First-principles data

Na₂Li₂ZrS₄ in C2/m; r2SCAN (remark: doubtful); electron band mass: 0.71 m_0
Mg6Pt5Ag in P2/m, (001) surface, 20.5 Å film; r2SCAN; surface energy: 1.3 J/m²
Cu2MnGeSe4 in Pmn21, neutral F interstitial, 32-atom cell; r²SCAN+rVV10; net spin magnetic moment per cell: 19 μ_B; largest atomic spin magnetic moment: 4.359 μ_B
GaSnTe in R3̄m, two-dimensional structure, layer count 1; vdW-DF-cx; D(E) averaged from about 0.2 eV below to about 0.2 eV above EF: 0.116 states/eV per atom